DFT results

crystal & space group & case & method & result & experiment \\
\hline
AlTi$_2$HfN(010) slab & Cmcm, orthorhombic & - & r²SCAN & surface energy 2.30 J/m2 & - \\
BiSr$_2$Li$_3$ & R-3m, rhombohedral & - & r2SCAN+rVV10 & volume 29.7 Å³/atom & - \\
ZnAgSc$_2$(110) slab & Fm-3m, cubic & - & r²SCAN & work function 3.78 eV & - \\
Ta$_3$Sr$_2$Cs$_2$O$_{10}$ & I4/mmm, tetragonal & - & r2SCAN+rVV10 & density 7.43 g/cm³; energy above competing phases 2 meV/atom; cohesive energy 6.56 eV/atom; states at Fermi level 0.14 per eV per atom & - \\
Ni$_2$AsTe$_2$ & P6$_3$/mmc, hexagonal & - & r²SCAN & shear modulus 10 GPa; Young's modulus 27 GPa & - \\
TiNiSi-type CoMnSi & - & - & r²SCAN & largest atomic moment 3.37 μB; magnetisation 1.28 T; size of the spin polarisation at Fermi level 5 %; lead of parallel spins over the best other order 78 meV per magnetic atom & ordered moment 3 μB (TiNiSi type, for Mn, approximate) \\
Nb$_3$Ga$_2$O$_8$ & Cm, monoclinic & - & r²SCAN & largest atomic moment 0.20 μB; magnetisation 0.06 T; lead of parallel spins over the best other order 22 meV per magnetic atom & - \\
Nb5Au2 & I4/mmm & - & r²SCAN & bulk modulus 182 GPa & - \\
Pt$_{11}$Ge$_6$(231) slab & Imm2, orthorhombic & - & r²SCAN & surface energy 1.20 J/m2 & - \\
Sc$_7$TiV$_7$O$_{32}$C(010) slab & Fmm2, orthorhombic & - & r²SCAN & surface energy 0.66 J/m2 & - \\
MoVC$_2$ & P6$_3$/mmc, hexagonal & - & r²SCAN & net magnetic moment 0.00 μB/atom & - \\
ordered Zr$_{0.5}$Ti$_{1.5}$Si & Fmm2, orthorhombic & - & r²SCAN & volume 16.4 Å³/atom & - \\
GdBaB$_3$C$_3$F & Cmce, orthorhombic & - & r²SCAN & calculated band gap 0.00 eV & - \\
LiRh4In5 & Cmmm & - & r2SCAN+rVV10 & shear modulus 57 GPa; Young's modulus 151 GPa & - \\
BeCdTe$_2$ & Pna2$_1$, orthorhombic & Sb dopant on a Te site (SbTe) & r2SCAN+rVV10, against HSE06's band edges & dopant acceptor level above the valence-band top 0.55 eV; defect's deepest level, from the nearer band edge 0.55 eV & - \\
ZnBa$_2$Se$_3$ & Pnma, orthorhombic & - & r2SCAN+rVV10 & mean surface energy of the equilibrium shape 0.57 J/m²; share of the equilibrium shape on its main form of face 32 %; flatness of the equilibrium shape 1.05; elongation of the equilibrium shape 1.09; sphericity of the equilibrium shape 0.92; formation energy of a 5 nm particle -1.754 eV per atom & - \\